Computed values

Sr3As2 (space group P-3m1); r2SCAN (remark: doubtful: it relaxed to a cell whose proportions differ from the given one's by over 8%); hole effective mass (harmonic mean over directions) 0.488 m_e; G_Hill 12.58 GPa; modulus of elasticity (Hill average) 32.58 GPa; elastic tensor component C11 65.35 GPa; elastic tensor component C12 30.62 GPa
AgSbGa2S5, sheet, +2% biaxial strain in its plane; PBEsol+D3(BJ); avg. in-plane σ2D (tension > 0) 2.868 N/m
As2LiPdSr2 (space group Pmma); PBEsol; V/N 23.1 Å³ per atom
As2CsMg3PZn (space group Pmm2), (010)-plane biaxial strain: -0.5%; HSE06; calculated energy band gap 1.72 eV
FeCu3C6N6 (space group P-31m), -1% biaxial strain in the (11-20) plane; HSE06; net magnetic moment μ 0.06 Bohr magnetons per atom
CoIrTi6 (space group I4/mmm), [110], [001] shear strain component = +6.75%; r2SCAN; net magnetic moment μ 0.14 Bohr magnetons per atom
PtTi8 (space group I4/mmm), at the lattice parameters of Hf8Pt; r2SCAN; average DOS within approximately ±0.2 eV of the Fermi level 2.142 states/eV per atom
RbKHfCl6 (space group I-4); LAK; E_form -2.36 eV/atom
Cr3Pd (space group Pm-3n), on the lattice of V3Pd; LDA (remark: doubtful); average DOS within approximately ±0.2 eV of the Fermi level 1.603 states/eV per atom
MnNbPd6 (space group P4/mmm); r2SCAN; net magnetic moment μ 0.58 Bohr magnetons per atom
Bi4InSe7 (space group P-3m1), (0001) plane strained biaxially by +2%, remaining dimensions unchanged; r2SCAN+D3(BJ); ΔE vs. the undeformed cell 6.199 meV per atom; avg. in-plane stress (+ = tension) 1.755 GPa
rock-salt BiLu (space group Fm-3m), -1.5% uniaxial deformation along [001], cell otherwise fixed; WC; average DOS within approximately ±0.2 eV of the Fermi level 0.152 states/eV per atom; avg. Fermi velocity vF 7.713 10⁵ m/s; ΔE vs. the undeformed cell 3.426 meV per atom; applied uniaxial stress (σ > 0 for tension) -2.501 GPa
Hg2MgS6Zn3 (space group P1); r2SCAN; E_form -0.85 eV/atom
CGdGeRu2 (space group Cmcm); PBEsol; V/N 15.4 Å³ per atom
ordered CsZnSb0.5P0.5 (space group P-6m2); SevenNet-0 (machine-learned potential); bulk modulus 22 GPa
CuNi6Pt (space group P4/mmm); HSE06; calculated energy band gap 0.00 eV